{"compound": "amorphous HfO2 with 6.7 OH per nm²", "system": "surface Hf atom (bonded to 7 O, and to Cl of the adsorbate; 3.3 Å below the adsorbate-free surface's top heavy atom) beside intact adsorbed SiMeCl3, coverage 0.84 per nm²", "method": "r2SCAN+rVV10", "remark": "one small patch, and a learned potential made the glass; at best metastable, as a reacted form is lower; a bond of the surface opens", "min. Hf-O bond distance [Å]": 2.04, "length of the longest hafnium–oxygen bond [Å]": 2.36, "d(Hf–Cl_ads) [Å]": 3.02}